Simulation summary

According to r2SCAN+U, MgFeCrO4 (No. 91) has a B/G of 2.22, a v_l of 8.26 km/s, a v_t of 4.38 km/s, a mean sound speed of 4.89 km/s, a Debye temperature T_D of 669 K and a minimum lattice thermal conductivity of 2.0 W/mK.
According to r2SCAN+rVV10, TlCeSe2 (R-3m) has a mean net atomic charge of Tl from Bader analysis of 0.56 e, a mean net atomic charge of Ce from Bader analysis of 1.79 e and a mean net atomic charge of Se from Bader analysis of -1.18 e.
According to r2SCAN+rVV10 shifted to the HSE06 gap, Cs2AuBr (No. 123) has a refractive index perpendicular to the c axis at 589 nm of 2.27 and a refractive index for 589 nm light polarised parallel to the c-axis of 2.17.
According to r²SCAN, Ca2AlNbO6 (No. 12) has a V_zz(Ca) of -2.16 ×10²¹ V/m², a η_Q(Ca) of 0.42, a magnitude of the Ca quadrupole coupling constant of 2.13 MHz, a frequency of the uppermost Ca NQR line of 0.449 MHz, a V_zz(Al) of -0.21 ×10²¹ V/m² and a η_Q(Al) of 0.72.
At the r²SCAN level, TiVW6 (No. 123) shows an ε′(633 nm) of -1.8 and an imaginary relative permittivity (2nk) at 633 nm of 24.
At the r²SCAN level, ScZr2GaC (No. 123) shows a magnitude of the Zr quadrupole coupling constant of 113 MHz, a frequency of the uppermost Zr NQR line of 33.7 MHz, a V_zz(Ga) of -0.46 ×10²¹ V/m², a η_Q(Ga) of 0.00, a magnitude of the Ga quadrupole coupling constant of 1.89 MHz and a frequency of the uppermost Ga NQR line of 0.946 MHz.
According to r2SCAN+rVV10, In6SnBi2 (No. 38) has a plasma frequency of 4.79 eV, a √⟨v_F²⟩ of 7.86 ×10⁵ m/s, an electrical resistivity times electron MFP of 18.1 ×10⁻¹⁶ Ω m², a lowest Drude plasma frequency of 4.59 eV, a max. plasma freq. of 4.90 eV and a resistivity scaling figure of merit ρλ for the best axis of 16.9 ×10⁻¹⁶ Ω m².
According to r²SCAN, Ba7Sr5W4N16 (P21) has a ΔH_f of -1.18 eV/atom.
At the r²SCAN level, LaNi3Al2 (No. 191) shows a lanthanum 5d occupation number per atom of 2.4, a lanthanum 5d band centre (filled states only, Fermi level at zero) of -2.69 eV, a lanthanum 4f occupation number per atom of 0.2, a lanthanum 4f band centre (filled states only, Fermi level at zero) of -1.96 eV, a nickel 3d occupation number per atom of 8.9 and a nickel 3d band centre (filled states only, Fermi level at zero) of -2.11 eV.
According to r²SCAN, MgPtSn2 (No. 11) has an average Bader volume per Mg atom of 7.5 Å³, an average Bader volume per Pt atom of 29.2 Å³ and an average Bader volume per Sn atom of 24.5 Å³.
According to r²SCAN, VCu5Au6 (Immm) has a distance between the nearest copper and gold atoms of 2.66 Å and a distance between the nearest vanadium and gold atoms of 2.75 Å.
At the r2SCAN+rVV10 level, BaV2O2F8 (No. 2) shows a C45 of -1.6 GPa, a C46 of -3.4 GPa and a C56 of -3.8 GPa.
At the r2SCAN+rVV10 level, C5H4O4 (Cmcm) shows an average Bader volume per C atom of 7.6 Å³, an average Bader volume per H atom of 5.8 Å³ and an average Bader volume per O atom of 16.2 Å³.
At the r²SCAN level, ScAl3 (P63/mmc) shows a bare Drude plasma energy of 4.33 eV, a lowest of the three principal unscreened plasma energies of 4.09 eV, a lowest bulk plasmon energy of 15.55 eV, a solar absorptance of an opaque sample of 38 %, a T_lum (film thickness 10 nm) of 14 % and an energy width ΔE of the hyperbolic window of 0.00 eV.
According to r²SCAN, LaRh2GaAs (No. 129) has a magnitude of the Ga quadrupole coupling constant of 8.95 MHz, a frequency of the uppermost Ga NQR line of 4.48 MHz, a V_zz(As) of -3.05 ×10²¹ V/m², a η_Q(As) of 0.00, a magnitude of the As quadrupole coupling constant of 22.9 MHz and a frequency of the uppermost As NQR line of 11.5 MHz.
At the r²SCAN level, La2Pt4CuSn3 (No. 115) shows a copper 3d occupation number per atom of 9.7, a copper 3d band centre (filled states only, Fermi level at zero) of -2.42 eV, a tin 5s occupation number per atom of 1.4, a tin 5s band centre (filled states only, Fermi level at zero) of -8.00 eV, a tin 5p occupation number per atom of 2.8 and a tin 5p band centre (filled states only, Fermi level at zero) of -3.34 eV.
According to HSE06, GdMnON (No. 129) has a calculated energy gap of 0.42 eV.
At the r²SCAN level, ZrPdPtIn (F-43m) shows a calculated band gap with SOC of 0.00 eV.
According to r²SCAN, Cu2Au3Ga (Cmmm) has a distance between the nearest copper and gold atoms of 2.65 Å and a distance between the nearest gold and gallium atoms of 2.66 Å.
At the r²SCAN level, MnNi4Al (No. 12) shows a Mn 3d partial density of states at the Fermi level per eV per Mn atom of 0.29, a Ni 3d partial density of states at the Fermi level per eV per Ni atom of 0.63 and an Al 3p partial density of states at the Fermi level per eV per Al atom of 0.17.
According to r2SCAN+U, FeAs3O9 (No. 9) has an electron density-of-states effective mass of 17 m₀, an effective density of states for electrons at T = 300 K of 1.8e+21 cm^-3, an E(next same-spin CB) − E(lowest CB) of 0.01 eV, an effective mass (holes) of 4.3 m₀, a hole DOS effective mass of 5.3 m₀ and a valence band effective density of states N_v at 300 K of 3e+20 cm^-3.
According to r2SCAN+U, CrGeMoO6 (P42nm) has a mean net atomic charge of Cr from Bader analysis of 1.94 e, a mean net atomic charge of Ge from Bader analysis of 2.56 e, a mean net atomic charge of Mo from Bader analysis of 2.70 e and a mean net atomic charge of O from Bader analysis of -1.20 e.
At the r²SCAN level, Cs2PbF4 (I4/mmm) shows a ΔH_f of -2.74 eV/atom.
At the r²SCAN level, olivine-type NaLuSiO4 shows an energy above hull (E_hull) of 0.0 meV atom⁻¹, an energy of cohesion of 6.26 eV/atom and a density of 5.45 g/cm^3.